[Sn(OH)2(H2O)4]²⁺(aq), octahedral, singlet by B3LYP-D4/C-PCM with no outer waters → length of the Sn–O(H) bond 1.969 angstrom, shortest Sn–OH2 bond length 2.165 angstrom, longest Sn–O(aqua) distance 2.193 angstrom